Calculated properties

Within hybrid DFT (HSE06), a vacancy of In in bixbyite In2O3 (Ia-3) (charge +2, spin 3/2, on the In site with 6 O at a mean 2.19 Å, about C2 symmetry, nucleus: In with 6 O at 2.12 to 2.47 Å, 4.16 Å from the atom with the most spin, mean of 2 alike) (remark: a lower, rearranged state exists; the state is in doubt; the ground state is unsure; the isotropic part lacks core polarization) is found to have an indium-115 isotropic HFC constant of -10.7 MHz and an axial hyperfine parameter b for indium-115 (with A∥ = a + 2b) of 0.25 MHz.
A Mn substitutional on Ga in InGaZnO$_{4}$ (P2/m) (Ga and Zn ordered in rows, charge 0, spin 2, about Cs symmetry, nucleus: In with 6 O at 2.14 to 2.25 Å, 3.63 Å from the atom with the most spin, mean of 2 alike) was studied in PBEsol on HSE06 geometries (remark: the isotropic part lacks core polarization), where its indium-115 isotropic HFC constant equals 16.8 MHz and its axial hyperfine parameter b for indium-115 (with A∥ = a + 2b) equals 0.93 MHz.